Simulation summary

* SH⁺ + Ge(SH)₂ + 2e⁻ fragmentation channel of gas-phase Ge(SH)₃ under electron impact: B2GP-PLYP-D3(BJ)//ωB97X-D3(BJ) (remark: not checked against measurements) thermodynamic threshold (T = 0 K) 11.62 eV
* adsorbate-free Ir(111), C atom (in C6H18N3Si; bonded to 3 H and N; C-N 1.45 Å) of reacted SiH(NMe2)3 (split into C6H18N3Si (on Ir) and H (on Ir)), adsorbed at a surface density of 0.98 × 10¹⁴ per cm²: r2SCAN ΔSCF on r2SCAN+rVV10 geometries (remark: not checked against measurements; other products may be lower; the hole is probably overscreened in this small cell) C 1s binding energy shift with respect to C bound to 3 H and one N in gaseous tris(dimethylamino)silane after addition of the adsorbate-free substrate's work function 0.12 eV, final-state (screening) part of the C 1s shift (relative to C bonded to 3 H and N in gaseous SiH(NMe2)3, after adding the adsorbate-free surface's work function) -1.60 eV
* bare Pt(111), HfCl4 adsorbed on a full inhibitor layer of acetylacetone (enol) (bound by Hacac → C5H7O2* + ½ H2; 2.4 per nm²), 1.67 nm² cell: optB88-vdW//r2SCAN+rVV10 (remark: not checked against measurements) molecular adsorption energy (negative if bound) -1.00 eV
* InGaZnO₄ (indium gallium zinc oxide) (space group P2/m), complex of Si at the Ga position and Si at the Ga position, Ga and Zn ordered in rows, charge +2, Ci but nearly C2h symmetry, local vibrational mode: the 8th highest of 8: DFT-r2SCAN kinetic energy distribution (KED) fraction for one of the two Si atoms in the defect 0.06, kinetic energy distribution (KED) fraction for the more weakly contributing of 2 O atoms located 1.62 Å from the defect Si 0.05
* NH₂ adsorbed on Al-terminated γ-TiAl(110), slab cell with a surface area of 1.37 nm²: rev-vdW-DF2 (remark: not checked against measurements; the surface itself rearranges; at best metastable in rev-vdW-DF2; lies above a mixture of thinner and denser layers in rev-vdW-DF2; may be far too high, as forms that rebuild the surface were set aside) E_form per adsorbate (mean, 14.6 nm⁻², reference states NH₃(g), H₂(g)) -0.42 eV
* SiMe3(NHSiMe3) adsorbed on bare Si(100), with buckled dimers (p(2×2)), molecular adsorbate, areal density 0.85 nm⁻²: r2SCAN+rVV10 (remark: at best metastable, as a reacted form is lower in r2SCAN+rVV10) shortest bond from adsorbate N to surface Si 1.99 Å, maximum change in Si–N bond length upon adsorption 0.131 Å, maximum change in Si–C bond length upon adsorption -0.026 Å, maximum change in N–H bond length upon adsorption 0.026 Å
* Mo(110)-(2×1) with 0.5 ML of O in threefold hollow sites, surface Mo atom (bonded to O and 10 Mo, and to Cl of the adsorbate; 1.1 Å below the adsorbate-free surface's top heavy atom; one of 4 alike) beside reacted MoOCl4 (split into Cl3MoO (on Mo and O) and Cl (on Mo)), adsorbed at a surface density of 0.89 × 10¹⁴ per cm²: r2SCAN ΔSCF on r2SCAN+rVV10 geometries (remark: its lab check passed, but had no case like this; other products may be lower) Mo 3d5/2 XPS peak position on a Fermi-referenced binding-energy scale calibrated with one measured line 228.05 eV, Mo 3d5/2 CLS relative to the substrate component 0.16 eV, initial-state component of the Mo 3d5/2 binding energy shift with respect to the substrate line 0.31 eV, final-state contribution to the Mo 3d5/2 core-level shift relative to the substrate peak -0.15 eV
* interstitial N at the coincidence interface of C54 TiSi2(001) with bcc Ta(110), one solute atom per 1.18 nm², matched at 6:15 surface cells, rotated by 10.7°, Ta strained by 1.6% and 0.2%, with a the shortest axis and c the longest: RPBE (remark: the same calculation in r2SCAN missed its lab check; an idealized interface, with no sites tried inside the Ta; the conductor would break within itself first) change in Griffith work of interfacial separation per solute atom (Rice-Wang, negative if embrittling), solute on the tantalum fracture surface -0.60 eV
* reaction CCHCH₂CC* + O* → CCHCHCC* + OH* on the Ru(0001) surface: RPBE//rev-vdW-DF2 ETS − EIS, with the reactants adsorbed separately as the initial state 1.64 eV
* amorphous Ga₂O₃ (a-Ga₂O₃), H atom (neighbours Ga at 1.58 Å (which has 3 O); nearest O at 2.79 and 2.94 Å) at an O vacancy holding one H (charge 0; as H on metal; the missing O was bonded to 3 Ga; nearest metals Ga at 1.9 Å, Ga at 2.0 Å, Ga at 2.4 Å, Ga at 3.4 Å and Ga at 3.6 Å): HSE06 on r2SCAN geometries (remark: not checked against measurements; a learned potential made the glass; it may ionize in a larger cell; this form is never the stable one in HSE06) ¹H Fermi contact hyperfine coupling -39.8 MHz, smallest-magnitude principal value of the ¹H hyperfine tensor -11.9 MHz, A_mid(¹H) (hyperfine principal value of intermediate magnitude) -53.3 MHz, largest-magnitude principal value of the ¹H hyperfine tensor -54.0 MHz
* clean Al(110) surface after uptake of 1.1 Br atoms/nm², 0.90 nm² slab cell: r2SCAN+rVV10 number of broken back bonds per cell 0.0
* gas-phase reaction Zr(N(CH3)2)3Cp → ZrH(N(CH3)2)2Cp + CH3NCH2: transition-state theory on ωB97M-V//PBE0-D3(BJ) with Lindemann falloff (remark: this method missed its lab check on main-group rates; the saddle lies below the separated products) log10 k (s⁻¹) at 300 °C in 100 Pa N₂ -3.8
* clean Ge(100)-p(2×2) with buckled dimers, Cl atom (in CH3AlCl; bonded to Al) of reacted AlMe2Cl (split into CH3AlCl (on Ge) and CH3 (on Ge)), adsorbed at a surface density of 0.78 × 10¹⁴ per cm²: r2SCAN ΔSCF on r2SCAN+rVV10 geometries (remark: not checked against measurements; other products may be lower) core-level Cl 2p3/2 binding-energy shift (relative to Cl bonded to Al in gaseous AlMe2Cl) -2.09 eV, initial-state part of the Cl 2p3/2 shift (relative to Cl bonded to Al in gaseous AlMe2Cl) -0.24 eV, final-state (screening) part of the Cl 2p3/2 shift (relative to Cl bonded to Al in gaseous AlMe2Cl) -1.85 eV
* reaction Al(C2H5)(dmap)* → Al(dmap)* + C2H5* on Al/Ni-terminated NiAl(110), dmap: 1-dimethylamino-2-propoxide: RPBE//rev-vdW-DF2 activation energy from the adsorbed reactant 1.19 eV
* the gas-phase dissociative electron attachment e⁻ + TiMeF → TiMe⁻ + F: r2SCAN-D4//ωB97X-D3(BJ) (remark: not checked against measurements) thermodynamic threshold (T = 0 K) 5.86 eV
* reaction of HF₂⁻ with Ge(GeH₃)₂F-H (a germanium cluster model) in water that breaks the Ge–H bond, with 3 extra explicit water molecules and 1 M etchant, via an associative route: PBE0-D3(BJ)/SMD//B3LYP-D4 (remark: this method missed its lab check) Gibbs free energy of the reactant complex relative to the separated reactants at 25 °C 28.1 kJ/mol, ΔG(separated reactants → intermediate adduct) at 25 °C 29.7 kJ/mol, ΔG_TS2 (Ge-H breaking + H transfer, T = 25 °C, relative to the free reactants) 117.8 kJ/mol, G(product complex) − G(separated reactants) at 25 °C 16.1 kJ/mol